DFT results

At the r2SCAN meta-GGA level, C2GePb2Sn3 [R3m, rhombohedral] shows a V/N of 24.4 Å³ per atom.

According to r2SCAN meta-GGA, Cu4S4SeSi2Te [Cm, monoclinic] has a V/N of 19.3 Å³ per atom.

At the r2SCAN meta-GGA level, AlN3Sc2 [P-3m1, trigonal] (-1.5% (0001) biaxial strain) shows a V/N of 10.1 Å³ per atom.

At the r2SCAN meta-GGA level, CsNaMg2P2 [P4mm] shows a V/N of 27.2 Å³ per atom.

According to HSE06 hybrid DFT, NbO4Sr2 [I4/mmm, tetragonal] (under 10 GPa pressure) has a V/N of 13.6 Å³ per atom.

According to r2SCAN meta-GGA, MoZn8 [I4/mmm, tetragonal] has a V/N of 14.1 Å³ per atom.

According to GGA-PBEsol, Ni3PbSn2 [R32, rhombohedral] has a V/N of 17.3 Å³ per atom.

According to SCAN+rVV10, cesium bifluoride [R-3m, rhombohedral] has a V/N of 22.6 Å³ per atom.